First-principles data

According to LDA, the (11-20) surface of Ba2AgSi [R3m] (t_film = 9.1 Å) has a density of states within about 0.2 eV of the Fermi level of 0.748 states/eV per atom.
At the r²SCAN+rVV10 level, Co2AlSi [P2_1] shows a magnetic moment of 0.26 μB/atom.
According to PBEsol+U, CsScMnBr6 [P312] has a largest spin moment on one atom of 4.606 μB.
At the HSE06 level, Ba3Tb2O5Cl2 [I4/mmm] shows a calculated gap between filled and empty levels of 3.517 eV and a largest spin moment on one atom of 5.854 μB.
According to SCAN+rVV10, a zinc dopant on an aluminum site in Sc2InAlN4 [Cmmm] (1 in every 6 substituted) (remark: doubtful: it includes the strain energy of another functional's geometry) has a substitution energy of 3.72 eV.
According to vdW-DF-cx, 1T-ZrTe2 [P-3m1] has a density of states within about 0.4 eV of the Fermi level of 0.306 states/eV per atom.
At the PBEsol level, Nb9Te17Se [Cm] shows a density of states within about 0.4 eV of the Fermi level of 0.415 states/eV per atom.
At the PBEsol level, WV2O6 [P4_2/mnm] shows a formation energy of -2.31 eV/atom.
According to HSE06, the (100) surface of LaIrPdGa2 [P4/nmm] (t_film = 4.3 Å) has a work function of 3.39 eV.
At the PBEsol level, a slab cut parallel to the (001) plane of Pd2Au5Ag2 (about 8 Å thick, orientation given in the ordered crystal's axes, with copper in place of the outermost gold) shows a mean distance to the nearest neighbour of 2.588 Å, a height between the outermost atoms of 6.244 Å and a distance from a replaced site to the nearest atom of the rest of the film of 2.485 Å.
According to PET-MAD-S 1.6 (machine-learned potential), a nitrogen dopant on a carbon site in LaCo3CuC [P6/mmm] (1 in every 6 substituted) has a substitution energy of -0.17 eV.
At the PBEsol level, the (010) surface of BeCuGaSe3 [Cm] (t_film = 7.7 Å) shows an ionization potential of 5.30 eV.
According to HSE06, the (11-20) surface of Cd3STe2 [P3m1] (t_film = 11.1 Å) has a calculated band gap of 2.01 eV.
According to PBEsol, TaPt [P4/nmm] has a formation energy of -0.62 eV/atom.
According to r2SCAN, a palladium dopant on a copper site in Ni2CuAl3 [P4/mmm] (1 in every 4 substituted) has a lattice constant a of 2.897 Å, a lattice constant c of 8.745 Å, a mean distance from the doped site to its 14 nearest neighbours of 2.732 Å and a change in volume per atom of 1.124 %.
At the HSE06 level, the (110) surface of Nb2RhCo [P4/mmm] (t_film = 5.9 Å) shows a density of states within about 0.2 eV of the Fermi level of 0.860 states/eV per atom.
At the r2SCAN level, Na substituting for Hf in YHfIr2 [P4/mmm] (1 in 8) shows a substitution energy of 2.37 eV.
According to TM, the (11-20) surface of KNaPH [P3m1] (t_film = 12.4 Å) (remark: doubtful: it includes the strain energy of another functional's geometry) has a surface energy of 0.43 J/m2.
According to HSE06, Se substituting for I (site 1 of 2) in Na2SrSnI6 [R3] (1 in 18) has a lattice constant a of 8.078 Å, a lattice constant c of 21.86 Å, a mean distance from the doped site to its 4 nearest neighbours of 2.905 Å and a change in volume per atom of -2.105 %.
At the PBEsol level, a slab cut parallel to the (11-20) plane of Zr2InN (about 10 Å thick, orientation given in the ordered crystal's axes, with gallium in place of the outermost indium) shows a density of states within about 0.2 eV of the Fermi level of 0.474 states/eV per atom.
At the HSE06 level, a neutral rhodium vacancy defect (site 3 of 3) in Y4Rh3Pt [P4/mmm] (32-atom cell, chemical potentials of the pure elements) (remark: doubtful: it includes the strain energy of another functional's geometry) shows a formation energy of 1.81 eV.
At the r2SCAN level, the (100) surface of Fe5Co3 [I4/mmm] (t_film = 4.0 Å) shows a mean distance to the nearest neighbour of 2.375 Å, a distance between the film's outermost nuclei of 2.376 Å and a shortest distance between two atoms of 2.346 Å.
According to r²SCAN+SOC, a palladium dopant on a gold site in Ba2AuAg3Sn4 [P-4m2] (1 in every 4 substituted) (remark: doubtful: it includes the strain energy of another functional's geometry) has a substitution energy of -0.25 eV.
At the PBEsol level, ordered CdSe0.25S0.75 [Amm2] shows a volume of 27.0 Å³/atom.
At the r2SCAN level, MoSi7C8 [I-4m2] shows a density of states within about 0.4 eV of the Fermi level of 0.072 states/eV per atom, a spin polarisation near the Fermi level of 52.73 % and a largest spin moment on one atom of 1.105 μB.
At the PBEsol level, Rb2GeCl3Br [Fmm2] shows a volume of 31.8 Å³/atom.
At the SevenNet-0 (machine-learned potential) level, Co3Ni2Si10 [I4/mmm] shows an elastic constant C44 of 27.09 GPa and a Poisson's ratio (Hill average) of 0.443.
According to PBEsol+DMFT, a tin dopant on an indium site in L21 CrCo2In (1 in every 8 substituted) has a largest lasting moment of a d shell in the paramagnet of 3.146 μB and a largest instantaneous moment of a d shell of 3.480 μB.
According to optB88-vdW, the (11-20) surface of ZrNbCAs [P-3m1] (t_film = 8.4 Å) has a density of states within about 0.2 eV of the Fermi level of 0.365 states/eV per atom.
According to LDA, the (010) surface of YWO4 [C2/c] (t_film = 5.5 Å) (remark: doubtful: it includes the strain energy of another functional's geometry) has a surface energy of 1.09 J/m2.
According to r2SCAN, a neutral tungsten vacancy defect (next to 4 Nb, 2 Ta and 2 W) in TaNb2W5 [I4/mmm] (32-atom supercell) has a density of states within about 0.4 eV of the Fermi level of 0.616 states/eV per atom.
According to r2SCAN, a selenium dopant on a nitrogen site in chalcopyrite-type CuPN2 (1 in every 20 substituted) (remark: doubtful: the cell isn't fully relaxed) has a substitution energy of 4.22 eV.